Calculated properties

compound  symmetry  case  functional  remark  result
Sr₂Nb₅O₉  P4/mmm, No. 123  after r2SCAN structural relaxation  HSE06 + Boltzmann transport with a constant mean free path  the same calculation in r2SCAN missed its lab check; so anisotropic that a polycrystal's value can lie far from the mean  ordinary weak-field Hall coefficient at 295 K (negative if electron-like) (field along a) -3.16 ×10⁻¹⁰ m³/C; ordinary weak-field Hall coefficient at 295 K (negative if electron-like) (field along c) -4.62 ×10⁻¹⁰ m³/C; ordinary weak-field Hall coefficient at 295 K (negative if electron-like) (averaged over directions) -3.65 ×10⁻¹⁰ m³/C
the reaction RhCl(PF3)2* → Rh(PF3)2* + Cl* on Rh(111) precovered with 5.1 H per nm²  -  1.57 nm² cell  harmonic transition-state theory on r2SCAN+rVV10//rev-vdW-DF2  the same calculation in rev-vdW-DF2 missed its lab check on clean surfaces' barriers; the slab's lower magnetic state isn't used; may be too fast, as any rise to the separated fragments isn't counted  log10 of the reaction probability per collision from the gas (300 °C, if the layer doesn't block it) 0.0